DFT results

orthorhombic copper diselenide (Pnnm), (010)-oriented surface, 12.2 Å film by PBE -> DOS within ~0.2 eV of E_F 0.511 states/eV per atom
cubic OsRhAl2 (Fm-3m), (110)-oriented surface, 8.4 Å film by r2SCAN+SOC -> DOS within ~0.2 eV of E_F 0.491 states/eV per atom
HfTe2 (P63mc), sheet, 2 layers by PBE+D3(BJ) -> DOS within ~0.2 eV of E_F 0.284 states/eV per atom
orthorhombic PtNiAlAs (Pmn21), (100)-oriented surface, 7.4 Å film by PBE -> DOS within ~0.2 eV of E_F 0.502 states/eV per atom
orthorhombic nickel monosilicide (Pmmn), (010)-oriented surface, 4.9 Å film by BLYP -> DOS within ~0.2 eV of E_F 0.525 states/eV per atom
TiMoC (I-4m2), (100) surface, 8.5 Å film by LDA -> DOS within ~0.2 eV of E_F 0.820 states/eV per atom
orthorhombic FeNi3B2 (Fmm2) by PBE -> DOS within ~0.2 eV of E_F 0.806 states/eV per atom, spin polarization P close to the Fermi level -28.98 %, maximum spin magnetic moment on a single atom 1.882 μ_B
Ta3Ge5Si (C2) by r²SCAN -> DOS within ~0.2 eV of E_F 0.363 states/eV per atom
rhombohedral TaSiC2 (R3m), (11-20)-oriented surface, 8.0 Å film by LDA -> DOS within ~0.2 eV of E_F 0.254 states/eV per atom
tetragonal Ru2Al3 (I4/mmm), (001)-oriented surface, 21.4 Å film by PBEsol (remark: doubtful) -> DOS within ~0.2 eV of E_F 0.230 states/eV per atom
TiPtSi2, (010)-oriented slab, about 9 Å thick (on the ordered crystal's own axes), with Al for the outermost Si by PBEsol -> DOS within ~0.2 eV of E_F 0.613 states/eV per atom
tetragonal Li4RhH4 (I4/m), (001)-oriented surface, 6.1 Å film by LDA -> DOS within ~0.2 eV of E_F 0.203 states/eV per atom